DFT results

## hexagonal GeSb4Te7, (0001) biaxial strain, ε = -1.5%
rev-vdW-DF2 results
total energy per atom referenced to zero strain: 3.411 meV per atom
average in-plane normal stress (+ tensile, − compressive): -1.146 GPa

## rhombohedral MgGeN2 (space group R3m, #160), (0001) biaxial strain, ε = +1.6%
r²SCAN results
total energy per atom referenced to zero strain: 6.206 meV per atom
average in-plane normal stress (+ tensile, − compressive): 5.288 GPa

## cubic ZnMn2Se4 (space group Fd-3m, #227), (001) biaxial strain, ε = -1.2%
MACE-MPA-0 (machine-learned potential) results
total energy per atom referenced to zero strain: 1.004 meV per atom
average in-plane normal stress (+ tensile, − compressive): -0.613 GPa

## TiZrS4 (space group P3m1), +1.5% uniaxial strain along [11-20], other dimensions held
PET-MAD-S 1.6+D3(BJ) (machine-learned potential) results
total energy per atom referenced to zero strain: 1.893 meV per atom
σ_uniaxial (tensile > 0): 1.910 GPa

## InSe, 2D sheet, +4% uniaxial strain along the shortest lattice vector, other dimensions fixed
CHGNet 0.3.0 (machine-learned potential) results
total energy per atom referenced to zero strain: 2.501 meV per atom
2D uniaxial stress σ (positive in tension): 0.364 N/m

## trigonal Sn3Se2Te (space group P-3m1, #164), (0001) biaxial strain, ε = +1.5%
PBEsol results
total energy per atom referenced to zero strain: 2.534 meV per atom
average in-plane normal stress (+ tensile, − compressive): 1.049 GPa

## monoclinic RhPtCo3Al10 (space group Pm, #6), (001) biaxial strain, ε∥ = +2.25%, ε⊥ = 0
PET-OMAD-S (machine-learned potential) results
total energy per atom referenced to zero strain: 13.29 meV per atom
average in-plane normal stress (+ tensile, − compressive): 5.775 GPa

## trigonal ordered Sn0.25Si0.75 (space group P3m1, #156), uniaxially strained by +3.6% along [1-100]
PET-MAD-S 1.6 (machine-learned potential) results
total energy per atom referenced to zero strain: 9.814 meV per atom
σ_uniaxial (tensile > 0): 3.795 GPa

## monoclinic Y4AsO4Cl (space group P2/m, #10), +1% strain along [010], no Poisson relaxation
PBE results
total energy per atom referenced to zero strain: 0.834 meV per atom
σ_uniaxial (tensile > 0): 1.669 GPa

## orthorhombic Ga2AlAs3 (space group Imm2, #44), uniaxially strained by +3% along [010]
revPBE results
total energy per atom referenced to zero strain: 6.965 meV per atom
σ_uniaxial (tensile > 0): 2.812 GPa

## trigonal ZrTaNb4N6 (space group P3m1, #156), (0001) biaxial strain, ε = +1.5%
PET-MAD-S 1.6 (machine-learned potential) results
total energy per atom referenced to zero strain: 9.151 meV per atom
average in-plane normal stress (+ tensile, − compressive): 8.868 GPa

## TaNbC (space group P3m1), +1.5% biaxial strain in the (0001) plane
PET-MAD-S 1.6 (machine-learned potential) results
total energy per atom referenced to zero strain: 8.006 meV per atom
average in-plane normal stress (+ tensile, − compressive): 5.992 GPa

## monoclinic ordered Mg0.25Zn0.75O (space group Cm, #8), (100) biaxial strain, ε = -2.4%
PBE results
remark: doubtful: it includes the strain energy of another functional's geometry
total energy per atom referenced to zero strain: 21.16 meV per atom

## monoclinic Y3Sc2AlN6 (space group Cm, #8), (100) biaxial strain, ε = +1.6%
PBEsol results
total energy per atom referenced to zero strain: 7.074 meV per atom
average in-plane normal stress (+ tensile, − compressive): 5.632 GPa

## Sr2TiSnO6 (space group Fm-3m), +1% biaxial strain in the (110) plane
PBE results
total energy per atom referenced to zero strain: 2.252 meV per atom
average in-plane normal stress (+ tensile, − compressive): 2.969 GPa

## PdAuPb4 (space group I422), +2.4% biaxial strain in the (001) plane, other dimensions held
r²SCAN results
remark: doubtful
total energy per atom referenced to zero strain: 11.99 meV per atom